Calculated properties

DFT-PBEsol predicts that Cu3Se2 (space group R32) (on the lattice of Pd3Se2) has a N(E) within ~0.2 eV of EF of 0.982 states/eV per atom, a directionally averaged bare plasma frequency of 2.514 eV, an unscreened plasma energy in the basal plane of 2.468 eV, an intraband plasma frequency ωp (E ∥ c) of 2.602 eV, a product of resistivity and electron mean free path, averaged over directions of 14.13 10⁻¹⁶ Ω m² and a product of resistivity and electron mean free path in the ab plane of 15.17 10⁻¹⁶ Ω m².

HSE03 predicts that MgPd2Ag (space group Fm-3m) has a N(E) within ~0.2 eV of EF of 0.160 states/eV per atom and a mean magnitude of the group velocity on the Fermi surface of 11.65 10⁵ m/s.

DFT-PBEsol predicts that Ti3In (space group P4/mmm) has a N(E) within ~0.2 eV of EF of 1.690 states/eV per atom and a mean magnitude of the group velocity on the Fermi surface of 1.919 10⁵ m/s.

rev-vdW-DF2 predicts that Ni4AuSn3 (space group P4/mmm) (same cell size and shape as Ni4AuGa3) has a N(E) within ~0.2 eV of EF of 0.380 states/eV per atom.

DFT-PBEsol gives In2GeS (space group R-3m) (same cell size and shape as In2SiS) a N(E) within ~0.2 eV of EF of 0.391 states/eV per atom and a mean magnitude of the group velocity on the Fermi surface of 8.464 10⁵ m/s.

DFT-r2SCAN gives Mn2As (space group P4/nmm) a N(E) within ~0.2 eV of EF of 0.524 states/eV per atom, a spin polarization near EF of -9.62 % and a maximum site-projected spin moment of 4.024 μB. Experiment gives it an ordered moment of 3.7 μB (for Mn, site I, neutron diffraction).

LDA (VWN) gives TiAu4Ag (space group C2/m) (same cell size and shape as HfAu4Ag) a N(E) within ~0.2 eV of EF of 0.670 states/eV per atom.

DFT-PBEsol gives WPtRu (space group P4/nmm) (same cell size and shape as WPtCu) a N(E) within ~0.2 eV of EF of 0.794 states/eV per atom, a directionally averaged bare plasma frequency of 5.267 eV, an unscreened plasma energy in the basal plane of 6.158 eV, a product of resistivity and electron mean free path, averaged over directions of 8.453 10⁻¹⁶ Ω m², a product of resistivity and electron mean free path in the ab plane of 6.275 10⁻¹⁶ Ω m² and a c-axis resistivity scaling figure of merit (ρ0λ) of 27.64 10⁻¹⁶ Ω m².

DFT-r2SCAN predicts that Y4CNO2 (space group I4/mmm) has a N(E) within ~0.2 eV of EF of 0.175 states/eV per atom.

DFT-r2SCAN predicts that Lu6In2O (space group Fm-3m) (on the lattice of Y6In2O) has a N(E) within ~0.2 eV of EF of 0.914 states/eV per atom.

DFT-r2SCAN predicts that Zr2S (space group P63/mmc) (+1.5% strain applied along the [0001] axis) has a N(E) within ~0.2 eV of EF of 0.429 states/eV per atom, a strain energy of 3.219 meV per atom and a uniaxial normal stress (compression negative) of 3.242 GPa.

DFT-HSE06 predicts that ZnNbCu4 (space group F-43m) (on the lattice of MgNbCu4) has a N(E) within ~0.2 eV of EF of 0.593 states/eV per atom.

DFT-PBEsol predicts that CuAgHgSnSe2Te2 (space group C2) ((010) biaxial strain, ε = +1.6%) has a N(E) within ~0.2 eV of EF of 0.101 states/eV per atom, a strain energy of 2.014 meV per atom and a mean in-plane normal stress in the tension-positive convention of 0.690 GPa.

DFT-HSE06 predicts that La2ZnSi (space group Fm-3m) (same cell size and shape as La2AgSi) has a N(E) within ~0.2 eV of EF of 0.487 states/eV per atom and a mean magnitude of the group velocity on the Fermi surface of 5.219 10⁵ m/s.

DFT-HSE06 gives LaNiAs (space group I41md) (same cell size and shape as LaPtAs) a N(E) within ~0.2 eV of EF of 0.235 states/eV per atom.

DFT-PBEsol gives Mn3Pb (space group Fm-3m) (remark: not the ground state) a N(E) within ~0.2 eV of EF of 0.983 states/eV per atom, a mean magnitude of the group velocity on the Fermi surface of 1.973 10⁵ m/s, a spin polarization near EF of 39.89 %, an elastic stiffness c11 of 131.6 GPa, an elastic stiffness c12 of 144.0 GPa and an elastic stiffness c44 of 46.68 GPa.

DFT-PBEsol predicts that CrB-type NbB (space group Cmcm) (+3% biaxial strain in the (010) plane) has a N(E) within ~0.2 eV of EF of 0.232 states/eV per atom, a mean magnitude of the group velocity on the Fermi surface of 5.577 10⁵ m/s, a strain energy of 38.02 meV per atom and a mean in-plane normal stress in the tension-positive convention of 17.21 GPa.

DFT-r2SCAN predicts that TiMo2Mn (space group F-43m) has a N(E) within ~0.2 eV of EF of 0.749 states/eV per atom and a mean magnitude of the group velocity on the Fermi surface of 3.963 10⁵ m/s.

DFT-HSE06 gives BaTi2N3 (space group Immm) (same cell size and shape as CaTi2N3) a N(E) within ~0.2 eV of EF of 0.218 states/eV per atom.

DFT-r2SCAN predicts that CaHg (space group Cmcm) (on the lattice of CaZn) has a N(E) within ~0.2 eV of EF of 0.712 states/eV per atom and a mean magnitude of the group velocity on the Fermi surface of 4.816 10⁵ m/s.

HSEsol gives Ti2InS (space group R3m) a N(E) within ~0.2 eV of EF of 0.509 states/eV per atom and a mean magnitude of the group velocity on the Fermi surface of 3.744 10⁵ m/s.

DFT-r2SCAN predicts that Sc4BiSb3 (space group Cmmm) has a N(E) within ~0.2 eV of EF of 0.146 states/eV per atom.

DFT-r2SCAN predicts that Pt3Ni2Au (space group P4/mmm) (at 5 GPa) has a N(E) within ~0.2 eV of EF of 0.822 states/eV per atom, a spin polarization near EF of -58.39 % and a maximum site-projected spin moment of 1.004 μB.

BEEF-vdW gives MgHfIrRh (space group F-43m) a N(E) within ~0.2 eV of EF of 0.273 states/eV per atom, a mean magnitude of the group velocity on the Fermi surface of 3.997 10⁵ m/s, a Voigt–Reuss–Hill shear modulus of 70.06 GPa, an isotropic Young's modulus in the Voigt–Reuss–Hill (VRH) scheme of 184.3 GPa, an elastic stiffness c11 of 234.2 GPa and an elastic stiffness c12 of 132.5 GPa.

DFT-HSE06 predicts that Ca2AuZn3 (space group R-3m) has a N(E) within ~0.2 eV of EF of 0.460 states/eV per atom.

DFT-PBEsol gives Ru5Cu3 (space group P-6m2) (same cell size and shape as Ru5Pt3) a N(E) within ~0.2 eV of EF of 0.783 states/eV per atom.

r2SCAN+SOC predicts that Nb2Ta (space group C2/m) (+1% strain applied along the [100] axis) has a N(E) within ~0.2 eV of EF of 1.393 states/eV per atom, a mean magnitude of the group velocity on the Fermi surface of 4.657 10⁵ m/s, a strain energy of 0.827 meV per atom and a uniaxial normal stress (compression negative) of 1.360 GPa.

r2SCAN+rVV10 predicts that NiAsTe (space group Pmn21) (same cell size and shape as NiAsSe) has a N(E) within ~0.2 eV of EF of 0.450 states/eV per atom.

DFT-r2SCAN predicts that Ni5Al4Si (space group P4/mmm) has a N(E) within ~0.2 eV of EF of 0.375 states/eV per atom.

WC predicts that MoNi2Al (space group P4/mmm) (+4.5% shear strain between [110] and [001]) has a N(E) within ~0.2 eV of EF of 0.779 states/eV per atom and a mean magnitude of the group velocity on the Fermi surface of 3.780 10⁵ m/s.

AM05 predicts that PdCuZn2 (space group Fm-3m) has a N(E) within ~0.2 eV of EF of 0.303 states/eV per atom and a mean magnitude of the group velocity on the Fermi surface of 11.27 10⁵ m/s.

DFT-HSE06 predicts that Zr2TiCu (space group P4/mmm) ((100) biaxial strain, ε = +2%) has a N(E) within ~0.2 eV of EF of 0.556 states/eV per atom, a mean magnitude of the group velocity on the Fermi surface of 3.345 10⁵ m/s, a strain energy of 8.000 meV per atom and a mean in-plane normal stress in the tension-positive convention of 3.563 GPa.